With LDA, we obtain for Co2AlSi (P2_1) (remark: doubtful: it includes the strain energy of another functional's geometry) a mixing energy relative to CoSi and CoAl in the P213 structure of -22.98 meV atom⁻¹.